DFT results

1. Si(100)-(2×1), with one H on each dimer atom, carrying the product of Si-H* + RuCpEt(CO)2 → Si-RuEt(CO)2* + CpH, reaction RuEt(CO)2* + H2 → RuH(CO)2* + C2H6 (with further changes of bonds), surface cell area 1.18 nm², p = 10 Pa: transition-state theory on rev-vdW-DF2//r2SCAN+rVV10 (remark: not checked against measurements; a lower path may exist; includes a rearrangement of the surface) Arrhenius activation energy of the reaction from the adsorbed state (250 °C) 0.71 eV, log10 of the rate constant of the reaction from the adsorbed state in s⁻¹ (250 °C) 6.2
2. clean Mo(110) surface, reaction Ru(EtCp)2 → C14H17Ru* + H* (by C-H scission; Ru(EtCp)2 = bis(ethylcyclopentadienyl)ruthenium), surface cell area 1.12 nm², p = 10 Pa: transition-state theory on optB88-vdW//r2SCAN+rVV10 (remark: r2SCAN+rVV10 missed its lab check on sticking probabilities; crowded by its periodic images; the adsorbed molecule has a nearly broken bond) Arrhenius activation energy of the reaction from the adsorbed state (250 °C) 0.25 eV, log10 of the rate constant of the reaction from the adsorbed state in s⁻¹ (250 °C) 11.1
3. amorphous Si3N4 with 4.3×10¹⁴ cm⁻² NH2 and 4.3×10¹⁴ cm⁻² NH, reaction N-H* + Si2Cl6 → N-Si(SiCl3)Cl2* + HCl, surface cell area 1.16 nm², p = 10 Pa: transition-state theory on rev-vdW-DF2//r2SCAN+rVV10 (remark: this method missed its lab check on sticking probabilities; includes a surface proton's move; its edge-sharing tetrahedra may be unusually reactive; one patch of a glass that a learned potential made; the slab has a lower form) Arrhenius activation energy of the reaction from the adsorbed state (250 °C) 0.60 eV, log10 of the rate constant of the reaction from the adsorbed state in s⁻¹ (250 °C) 6.7
4. amorphous HfO2 film surface with an areal OH density of 6.7/nm², reaction O-H* + MoO2Cl2 → O-MoO2Cl* + HCl, surface cell area 1.19 nm², p = 10 Pa: transition-state theory on rev-vdW-DF2//r2SCAN+rVV10 (remark: this method missed its lab check on sticking probabilities; a lower path may exist; one patch of a glass that a learned potential made; with estimated vibrations) Arrhenius activation energy of the reaction from the adsorbed state (250 °C) 0.64 eV, log10 of the rate constant of the reaction from the adsorbed state in s⁻¹ (250 °C) 7.3, log10 of the reverse rate constant in s⁻¹ (250 °C) 11.8, log10 of the reaction probability per collision (250 °C) 0.0
5. amorphous SiO2 film surface with an areal OH density of 4.1/nm², reaction O-H* + Ru(EtCp)(dmpd) → O-Ru(EtCp)* + Hdmpd (Ru(EtCp)(dmpd) = (2,4-dimethylpentadienyl)(ethylcyclopentadienyl)ruthenium) at a full inhibitor layer of trimethoxy(propyl)silane (bound by Si(nPr)(OMe)3 + H* → SiC5H13O2* + CH4O; 2.8 per nm²), less one molecule per cell,, surface cell area 1.45 nm², p = 10 Pa: transition-state theory on rev-vdW-DF2//r2SCAN+rVV10 (remark: not checked against measurements; one patch of a glass that a learned potential made; the slab has a lower form; with estimated vibrations) Arrhenius activation energy of the reaction from the adsorbed state (250 °C) 1.03 eV, log10 of the rate constant of the reaction from the adsorbed state in s⁻¹ (250 °C) 2.7, log10 of the reverse rate constant in s⁻¹ (250 °C) 12.4, Arrhenius activation energy of desorption of the gaseous product (250 °C) 1.27 eV, log10 of the rate constant of desorption of the gaseous product in s⁻¹ (250 °C) 7.5, log10 of the reaction probability per collision (250 °C) -14.3
6. clean Cu(111) surface, reaction HfCp(NMe2)3 → C11H22HfN3* + H* (by C-H scission; HfCp(NMe2)3 = (cyclopentadienyl)tris(dimethylamido)hafnium) at a full inhibitor layer of 3-hexyne (bound by hexyne → C6H9* + ½ H2; 2.7 per nm²), less one molecule per cell,, surface cell area 1.48 nm², p = 10 Pa: transition-state theory on rev-vdW-DF2//r2SCAN+rVV10 (remark: not checked against measurements; an unconfirmed saddle; the inhibitors move aside, over an unknown barrier; with estimated vibrations) Arrhenius activation energy of the reaction from the adsorbed state (250 °C) 0.95 eV, log10 of the rate constant of the reaction from the adsorbed state in s⁻¹ (250 °C) 3.6, log10 of the reverse rate constant in s⁻¹ (250 °C) 11.0, log10 of the reaction probability per collision (250 °C) -8.5
7. amorphous Al2O3 film surface with an areal OH density of 7.2/nm², reaction Mo(cht)(CO)3 → Mo(cht)(CO)2* + CO (Mo(cht)(CO)3 = tricarbonyl(cycloheptatriene)molybdenum) at a full inhibitor layer of (dimethylamino)trimethylsilane (bound by SiMe3(NMe2) + H* → SiC3H9* + C2H7N; 2.7 per nm²), surface cell area 1.11 nm², p = 10 Pa: transition-state theory on r2SCAN+rVV10 (remark: not checked against measurements; a spectator ligand has slipped on or left its metal; one patch of a glass that a learned potential made; the slab has a lower form; with estimated vibrations) Arrhenius activation energy of the reaction from the adsorbed state (250 °C) 2.35 eV, log10 of the prefactor of the reaction from the adsorbed state in s⁻¹ (250 °C) 11.8, log10 of the rate constant of the reaction from the adsorbed state in s⁻¹ (250 °C) -10.9, log10 of the reverse rate constant in s⁻¹ (250 °C) 8.4, log10 of the reaction probability per collision (250 °C) -21.9
8. hydroxylated monoclinic ZrO2(-111) with 4.5 bridging OH nm⁻², reaction O-H* + MoO2Cl2 → O-MoO2Cl* + HCl at a full inhibitor layer of acetic acid (bound by AcOH + OH* → C2H3O2* + H2O; 4.5 per nm²), less one molecule per cell,, surface cell area 1.33 nm², p = 10 Pa: transition-state theory on optB88-vdW//r2SCAN+rVV10 (remark: not checked against measurements; with estimated vibrations) Arrhenius activation energy of the reaction from the adsorbed state (400 °C) 1.24 eV, log10 of the rate constant of the reaction from the adsorbed state in s⁻¹ (400 °C) 4.0, log10 of the reaction probability per collision (400 °C) -0.7
9. clean W(110) surface, reaction HfCp(OMe)3 → C8H13HfO3* + H* (by C-H scission; HfCp(OMe)3 = (cyclopentadienyl)trimethoxohafnium) at a full inhibitor layer of aniline (bound by aniline → C6H6N* + ½ H2; 2.0 per nm²), surface cell area 1.48 nm², p = 10 Pa: transition-state theory on rev-vdW-DF2//r2SCAN+rVV10 (remark: not checked against measurements; with estimated vibrations) Arrhenius activation energy of the reaction from the adsorbed state (250 °C) 0.33 eV, log10 of the rate constant of the reaction from the adsorbed state in s⁻¹ (250 °C) 3.9, log10 of the reverse rate constant in s⁻¹ (250 °C) 6.2, log10 of the reaction probability per collision (250 °C) -6.7
10. clean Co(0001) surface, reaction MoCl5 → MoCl4* + Cl* at a full inhibitor layer of (dimethylamino)trimethylsilane (bound by SiMe3(NMe2) → SiC5H14N* + ½ H2; 2.0 per nm²), less one molecule per cell,, surface cell area 1.47 nm², p = 10 Pa: transition-state theory on rev-vdW-DF2//r2SCAN+rVV10 (remark: not checked against measurements; with estimated vibrations) Arrhenius activation energy of the reaction from the adsorbed state (400 °C) 0.21 eV, log10 of the rate constant of the reaction from the adsorbed state in s⁻¹ (400 °C) 11.7, log10 of the reverse rate constant in s⁻¹ (400 °C) 12.9, log10 of the forward rate per site in s⁻¹, ignoring the reverse reaction (400 °C) 4.1
11. bare TiN(100) slab, reaction iPrOH → OiPr* + H* (by O-H scission, with the H going to the surface's N; iPrOH = isopropanol), surface cell area 1.16 nm², p = 10 Pa: transition-state theory on optB88-vdW//r2SCAN+rVV10 (remark: r2SCAN+rVV10 missed its lab check on sticking probabilities; its electronic state is in doubt) Arrhenius activation energy of the reaction from the adsorbed state (250 °C) 0.25 eV, log10 of the rate constant of the reaction from the adsorbed state in s⁻¹ (250 °C) 10.3, log10 of the reverse rate constant in s⁻¹ (250 °C) 10.8, log10 of the forward rate per site in s⁻¹, ignoring the reverse reaction (250 °C) 4.5
12. amorphous TiO2 with 4.1 OH per nm², reaction C6H6N* + H2 → aniline + H* at a full inhibitor layer of aniline (bound by aniline + OH* → C6H6N* + H2O; 2.7 per nm²), 1.46 nm² cell, gas at 10 Pa: transition-state theory on rev-vdW-DF2//r2SCAN+rVV10 (remark: r2SCAN+rVV10 missed its lab check on layers' densities and losses; one patch of a glass that a learned potential made) Arrhenius activation energy of the reaction from the adsorbed state (250 °C) 1.14 eV, log10 of the rate constant of the reaction from the adsorbed state in s⁻¹ (250 °C) -0.5, log10 of the reverse rate constant in s⁻¹ (250 °C) 7.5, Arrhenius activation energy of desorption of the gaseous product (250 °C) 0.93 eV, log10 of the rate constant of desorption of the gaseous product in s⁻¹ (250 °C) 9.0, log10 of the reaction probability per collision (250 °C) -13.3
13. clean Ru(0001) surface, reaction AlH3(NMe3) → AlH2(NMe3)* + H* (AlH3(NMe3) = trihydrido(trimethylamine)aluminium), surface cell area 1.01 nm², p = 10 Pa: transition-state theory on rev-vdW-DF2//r2SCAN+rVV10 (remark: this method missed its lab check on sticking probabilities) Arrhenius activation energy of the reaction from the adsorbed state (250 °C) 0.08 eV, log10 of the rate constant of the reaction from the adsorbed state in s⁻¹ (250 °C) 12.9, log10 of the reverse rate constant in s⁻¹ (250 °C) 12.7, log10 of the reaction probability per collision (250 °C) 0.0
14. Cu2O(100) surface bearing 5.6 bridging OH groups per nm², representing the native oxide of copper, reaction Ru(tmm)(CO)3 → Ru(tmm)(CO)2* + CO (Ru(tmm)(CO)3 = tricarbonyl(trimethylenemethane)ruthenium) at a full inhibitor layer of 3-hexyne (bound by hexyne + H* → C6H11*; 2.8 per nm²), surface cell area 1.43 nm², p = 10 Pa: transition-state theory on r2SCAN+rVV10 (remark: not checked against measurements; a higher saddle may lie on the way; an unconfirmed saddle; with estimated vibrations) Arrhenius activation energy of the reaction from the adsorbed state (250 °C) 2.63 eV, log10 of the prefactor of the reaction from the adsorbed state in s⁻¹ (250 °C) 12.4, log10 of the rate constant of the reaction from the adsorbed state in s⁻¹ (250 °C) -12.9, log10 of the reverse rate constant in s⁻¹ (250 °C) 10.9, log10 of the reaction probability per collision (250 °C) -26.5
15. amorphous Ta2O5 film surface with an areal OH density of 4.7/nm², reaction O-H* + Ru(C6H6)(chd) → O-Ru(C6H6)(chd·H)* (Ru(C6H6)(chd) = (benzene)(1,3-cyclohexadiene)ruthenium), surface cell area 1.27 nm², p = 10 Pa: transition-state theory on r2SCAN+rVV10 (remark: this method missed its lab check on sticking probabilities; a lower path may exist; one patch of a glass that a learned potential made; the slab has a lower form) Arrhenius activation energy of the reaction from the adsorbed state (250 °C) 0.49 eV, log10 of the prefactor of the reaction from the adsorbed state in s⁻¹ (250 °C) 12.5, log10 of the rate constant of the reaction from the adsorbed state in s⁻¹ (250 °C) 7.7, log10 of the forward rate per site in s⁻¹, ignoring the reverse reaction (250 °C) 4.0